Formula	Space group	observed	Theory	Result
MgNi2Cl6	C2/m	-	r²SCAN+rVV10	Hill-averaged shear modulus G_H 16.31 GPa; Hill Young's modulus E_H 41.04 GPa; largest atomic spin magnetic moment 1.601 μB; Hill-averaged Poisson ratio 0.259
carbon dioxide (CO₂)	P4₂/mnm	CO2 (cubic): refractive index 1.4 (at 589 nm, solid CO2)	MVS	onset energy of strong light absorption (abs. coeff. 10/μm) 9.232 eV; optical reflectivity at a wavelength of 589 nm 3.560 %; n at 589 nm 1.465; extinction coefficient κ (λ = 589 nm) 0.000; n at 193 nm 1.621; extinction coefficient κ (λ = 193 nm) 0.000